DFT results

Compound & Space group & System & Functional & Result \\
\hline
Sr2HfTiO6 & Amm2 & +1.5% biaxial strain in the (001) plane, other dimensions held & LDA & energy relative to the unstrained cell 6.865 meV/atom; mean in-plane stress, positive in tension 5.922 GPa \\
MnBi₂S₄ & No. 166 & - & LDA & magnetic moment 0.71 μB/atom \\